{"compound": "cubic zinc(II) sulfide", "space_group": "Pa-3, no. 205", "system": "(100) facet", "method": "DFT-r2SCAN", "surface energy σ [J/m²]": 0.4}
{"compound": "Sb4Se5S", "space_group": "R3m", "system": "(11-20) surface", "method": "r2SCAN+rVV10", "surface energy σ [J/m²]": 0.4}
{"compound": "tetragonal ordered Al2CSe0.5S0.5", "space_group": "I-4, no. 82", "system": "(112) facet", "method": "DFT-r2SCAN", "surface energy σ [J/m²]": 1.4}
{"compound": "hexagonal Na3Li3ZnO4", "space_group": "P6_3mc, no. 186", "system": "(21-30) facet", "method": "DFT-r2SCAN", "surface energy σ [J/m²]": 0.6}